Calculated properties

According to r2SCAN meta-GGA, SrMgC2O6 (R-3, No. 148) ((0001) plane strained biaxially by +2%) has a strain normal to the (0001) plane of -2.281 %.
At the DFT (PBEsol) level, Tl2HSeBr (P21/m, No. 11) ((001) plane strained biaxially by +2.4%) shows a lowest optical phonon at the zone centre (negative if imaginary) of 15.14 cm⁻¹, a mean electronic relative permittivity of 7.526 and a long-wavelength refractive index (mean over directions) of 2.743.
At the HSE06 hybrid DFT level, ordered Hg0.125Zn0.875S0.75Te0.25 (P3m1, No. 156) ((0001) plane strained biaxially by +1%) shows a calculated band gap of 1.00 eV.
At the TPSS level, NbNiCd (F-43m, No. 216) shows a density of states within about 0.2 eV of the Fermi level of 1.616 states/eV per atom and a mean Fermi velocity of 2.024 10⁵ m/s.
According to r2SCAN meta-GGA, Al2ScPd2 (C2/m, No. 12) (using the Mg2ScPd2 cell parameters) has a density of states within about 0.2 eV of the Fermi level of 0.296 states/eV per atom.
According to WC, TbSCl (P4/nmm, No. 129) has a largest spin moment on one atom of 5.865 μB.
According to PBEsol+D3(BJ)+SOC, BaMgPH (P63mc, No. 186) ((0001) plane strained biaxially by -3%) has an energy relative to the unstrained cell of 14.04 meV/atom and a mean in-plane stress, positive in tension of -3.612 GPa.
At the DFT-LDA level, ordered Na0.5Li0.5BeAs (P-3m1, No. 164) shows a calculated band gap of 1.33 eV.
According to DFT (PBEsol), Hf2WN3 (Immm, No. 71) (remark: without LO-TO splitting) has a top optical phonon of 560 cm-1.
According to r2SCAN meta-GGA, ordered Ga0.5Al0.5P0.25Sb0.75 (Cm, No. 8) has a lowest optical phonon at the zone centre (negative if imaginary) of 52.32 cm⁻¹.
At the PET-MAD-S 1.6 (machine-learned potential) level, SrYPt2 (Amm2, No. 38) shows a volume of 24.0 Å³/atom.
According to DFT (PBEsol), RbBiTe2 (R-3m, No. 166) has a mean electron mass of 0.14 m_e.
At the SevenNet-0 (machine-learned potential) level, LiSrCuCl6 (P312) shows a shear modulus (Hill average) of 9.46 GPa, a Young's modulus (Hill average) of 25.68 GPa, an elastic constant C11 of 42.65 GPa, an elastic constant C12 of 25.81 GPa, an elastic constant C13 of 22.29 GPa and an elastic constant C33 of 42.56 GPa.
At the DFT-LDA level, Ga3PAsSb (Cm, No. 8) shows a calculated band gap of 0.22 eV.
At the SG4 level, CaYAu2Ge2 (P-3m1, No. 164) shows a density of states within about 0.2 eV of the Fermi level of 0.480 states/eV per atom.
At the r2SCAN meta-GGA level, Fe3Ge (Pm-3m, No. 221) (-2% axial strain in the [111] direction) (remark: without LO-TO splitting) shows a top optical phonon of 306 cm-1.